DFT results

We ran DFT (PBEsol) on Rb₂LiTlI₄ in P2/m (remark: without LO-TO splitting) and found that its highest Γ-point phonon frequency is 144 cm-1.

We ran sX-LDA on GaAl2Sb3 in I-4m2 (at 1.5 GPa) and found that its calculated lowest direct bandgap is 1.232 eV.